DFT results

Task: estimate the r2SCAN with HSE06 band edges result for a Be contact on 6H-SiC(000-1) (remark: this method failed its lab check).
Answer: electron Schottky barrier 2.36 eV and hole Schottky barrier 0.55 eV

Task: estimate the r2SCAN with HSE06 band edges result for a TiNi2Ga contact on AlP(001) (remark: this method failed its lab check).
Answer: electron Schottky barrier 0.44 eV and hole Schottky barrier 1.82 eV

Task: estimate the r2SCAN+rVV10 with HSE06 band edges result for Fm-3m ScB12(100) on Pna21 ZnGeN2(010) (remark: this method failed a lab check: a barrier's change between two metals on one substrate).
Answer: electron Schottky barrier 0.78 eV and hole Schottky barrier 2.48 eV

Task: estimate the r2SCAN+rVV10 with HSE06 band edges result for a trigonal Ti3O(0001)/trigonal SnSe2(0001) stack (remark: this method failed a lab check: a barrier's change between two metals on one substrate).
Answer: electron Schottky barrier 0.35 eV and hole Schottky barrier 0.92 eV

Q: What does r2SCAN+rVV10 with HSE06 band edges give for the Ir(001)/Sc2O3(110) interface?
A: The electron Schottky barrier is 2.74 eV.

Q: What does r2SCAN+rVV10 with HSE06 band edges give for a W(111) contact to single-layer MoS2 (remark: the sheet didn't stay whole; this method failed a lab check: a barrier's change between two contacts, against spectra)?
A: The electron Schottky barrier is 0.76 eV and the hole Schottky barrier is 1.317 eV.

Q: What does r2SCAN with HSE06 band edges give for a ScNi2 contact on 6H-SiC(000-1) (remark: this method failed its lab check)?
A: The electron Schottky barrier is 0.88 eV and the hole Schottky barrier is 2.03 eV.

Q: What does r2SCAN+rVV10 with HSE06 band edges give for a tetragonal TiAl(101)/orthorhombic Ca3VN3(010) stack (remark: this method failed a lab check: a barrier's change between two metals on one substrate)?
A: The electron Schottky barrier is 0.69 eV and the hole Schottky barrier is 1.22 eV.

Q: What does r2SCAN with HSE06 band edges give for a Cu2As contact on ZnO(000-1) (remark: this method failed its lab check)?
A: The electron Schottky barrier is 0.67 eV and the hole Schottky barrier is 1.82 eV.

Task: estimate the r2SCAN with HSE06 band edges result for a La contact on GaSb(110) (remark: this method failed a lab check: a barrier's change between two contacts on one III–V crystal; this method failed a lab check: a barrier's change between two nitrides or other such compounds on Si or Ge).
Answer: electron Schottky barrier 0.06 eV and hole Schottky barrier 0.48 eV

Q: What does r2SCAN with HSE06 band edges give for a TiNi contact on GaP(110) (remark: this method failed its lab check)?
A: The electron Schottky barrier is 1.11 eV and the hole Schottky barrier is 1.13 eV.

Q: What does r2SCAN+rVV10 with HSE06 band edges give for F-43m NiMnSb(111) on Fm-3m SrF2(111) (remark: this method failed a lab check: a barrier's change between two metals on one substrate)?
A: The electron Schottky barrier is 2.51 eV and the hole Schottky barrier is 6.57 eV.

Task: estimate the r2SCAN+rVV10 with HSE06 band edges result for a W(100) contact to single-layer WSe2 (remark: this method failed a lab check: a barrier's change between two contacts, against spectra).
Answer: electron Schottky barrier 0.691 eV and hole Schottky barrier 1.058 eV

Q: What does r2SCAN+rVV10 with HSE06 band edges give for Fm-3m Pt(111) on P41212 TeO2(101) (remark: this method failed a lab check: a barrier's change between two metals on one substrate)?
A: The electron Schottky barrier is 1.99 eV and the hole Schottky barrier is 2.14 eV.

Q: What does r2SCAN+rVV10 with HSE06 band edges give for Ru(0001) on CaTiO3(100) (orthorhombic perovskite structure)?
A: The electron Schottky barrier is 0.31 eV.

Q: What does r2SCAN+rVV10 with HSE06 band edges give for Im-3m Nb(110) on Cmce BaSiN2(010) (remark: this method failed a lab check: a barrier's change between two metals on one substrate)?
A: The electron Schottky barrier is 3.70 eV and the hole Schottky barrier is 0.44 eV.

Task: estimate the r2SCAN+rVV10 with HSE06 band edges result for monolayer MoSe2 on As(01-12) (remark: this method failed a lab check: a barrier's change between two contacts, against spectra).
Answer: electron Schottky barrier 0.661 eV and hole Schottky barrier 1.144 eV

Q: What does r2SCAN+rVV10 with HSE06 band edges give for a body-centered cubic Ta(110)/tetragonal SrTiN2(001) stack (remark: this method failed a lab check: a barrier's change between two metals on one substrate)?
A: The electron Schottky barrier is -0.08 eV and the hole Schottky barrier is 1.99 eV.

Task: estimate the r2SCAN+rVV10 with HSE06 band edges result for a cubic LuRh2(110)/loellingite FeAs2(010) stack (remark: this method failed a lab check: a barrier's change between two metals on one substrate).
Answer: electron Schottky barrier 0.40 eV and hole Schottky barrier 0.92 eV

Q: What does r2SCAN with hybrid band edges give for GaN with an a-Be0.8Ta0.2O1.3 overlayer (remark: a learned potential made the glass; this method failed a lab check: barrier for electrons)?
A: The ΔE_c (barrier for electrons) is 2.295 eV.

Q: What does r2SCAN with hybrid band edges give for amorphous Sc0.9Ba0.1O1.45 on 4H-SiC (remark: a learned potential made the glass; this method failed a lab check: barrier for electrons)?
A: The ΔE_c (barrier for electrons) is 0.836 eV.

Q: What does r2SCAN+rVV10 with HSE06 band edges give for a cubic TaN(100)/tetragonal BaSe3(100) stack (remark: this method failed a lab check: a barrier's change between two metals on one substrate)?
A: The electron Schottky barrier is 0.79 eV and the hole Schottky barrier is 1.06 eV.

Task: estimate the r2SCAN+rVV10 with HSE06 band edges result for Au(111) on LaInO3(001) (orthorhombic perovskite structure).
Answer: electron Schottky barrier 2.29 eV

Q: What does r2SCAN with HSE06 band edges give for a WB2 contact on diamond(110) (remark: this method failed its lab check)?
A: The electron Schottky barrier is 4.30 eV and the hole Schottky barrier is 0.99 eV.

Task: estimate the r2SCAN with HSE06 band edges result for a Ca contact on In2AsP(001) (remark: this method failed a lab check: a barrier's change between two contacts on one III–V crystal; this method failed a lab check: a barrier's change between two nitrides or other such compounds on Si or Ge).
Answer: electron Schottky barrier -0.57 eV and hole Schottky barrier 1.32 eV

Q: What does r2SCAN with hybrid band edges give for 4H-SiC with an a-Ge0.6Ga0.4O1.8 overlayer (remark: a learned potential made the glass; this method failed a lab check: barrier for electrons)?
A: The ΔE_c (barrier for electrons) is -0.292 eV.

Task: estimate the r2SCAN+rVV10 with HSE06 band edges result for a HfSiS contact to single-layer WS2 (remark: this method failed a lab check: a barrier's change between two contacts, against spectra).
Answer: electron Schottky barrier 1.014 eV and hole Schottky barrier 1.052 eV

Q: What does r2SCAN with HSE06 band edges give for a Ru2Si contact on Si(001), with interfacial Pd (remark: this method failed its lab check)?
A: The electron Schottky barrier is 0.79 eV and the hole Schottky barrier is 0.33 eV.

Task: estimate the r2SCAN+rVV10 with HSE06 band edges result for P4/mmm SrNb4O6(001) on Fd-3m ZnGa2O4(100) (remark: this method failed a lab check: a barrier's change between two metals on one substrate).
Answer: electron Schottky barrier 1.42 eV and hole Schottky barrier 3.00 eV

Q: What does r2SCAN with HSE06 band edges give for a Ca3Au contact on SiGe(001) (remark: this method failed its lab check)?
A: The electron Schottky barrier is 0.24 eV and the hole Schottky barrier is 0.80 eV.

Q: What does r2SCAN with HSE06 band edges give for a ScCu2Ga contact on In2AsP(001) (remark: this method failed its lab check)?
A: The electron Schottky barrier is -0.25 eV and the hole Schottky barrier is 1.00 eV.

Q: What does r2SCAN+rVV10 with HSE06 band edges give for a cubic Co2MnSi(110)/tetragonal Cu2CdGeSe4(001) stack (remark: this method failed a lab check: a barrier's change between two metals on one substrate)?
A: The electron Schottky barrier is 0.25 eV and the hole Schottky barrier is 0.58 eV.